At the DFT-PBE level, B2 TiCu (Pm3̄m, cubic) (remark: doubtful) shows a density of states within about 0.2 eV of the Fermi level of 0.766 states/eV per atom and a spin polarisation near the Fermi level of -4.45 %.
At the DFT-PBE level, a 2D form of MoReS₂Te₂ shows a density of states within about 0.2 eV of the Fermi level of 0.481 states/eV per atom.